Simulation summary

Ni3Cu2Ga (0 1 0) surface (Cmmm), 10.9 Å slab; MACE-MPA-0 (machine-learned potential); surface energy per unit area: 1.83 J/m2
In2Te3, Al replacing In (site 1 of 2) in a sheet, 1 of 14 replaced; DFT-PBEsol; conduction band minimum below the vacuum level: 3.87 eV
Ni2AuZn (P4/mmm); HISS (remark: doubtful: the cell isn't fully relaxed); single-crystal elastic constant C13: 106.2 GPa; single-crystal elastic constant C33: 150.0 GPa; single-crystal elastic constant C44: 53.00 GPa; largest local magnetic moment (spin contribution): 0.992 μB; Poisson's ratio (Voigt–Reuss–Hill average): 0.398; longitudinal wave speed c_L in a polycrystal: 3.899 km s⁻¹
VSCl (C2/m), sheet, 1 layer; HSE12s; largest local magnetic moment (spin contribution): 1.875 μB
Sn2MnTe4 (1 0 0) surface (C2/m), 13.5 Å slab; DFT-r2SCAN; DOS within ~0.2 eV of E_F: 0.372 states/eV per atom; spin polarization around the Fermi energy: 25.12 %; largest local magnetic moment (spin contribution): 3.983 μB
Ti4Ru2Fe4Ir2ZnGa3 (Fmm2); DFT-r2SCAN (remark: doubtful: it includes the strain energy of another functional's geometry); formation enthalpy: -0.46 eV/atom
Ba2TiS3Se (0 1 0) surface (Immm), 12.2 Å slab; DFT-PBEsol; surface energy per unit area: 0.45 J/m2
K3TaSe2Po2 (Fmm2); DFT-r2SCAN; unit-cell parameter a: 11.19 Å; unit-cell edge length b: 12.47 Å; lattice parameter c: 8.700 Å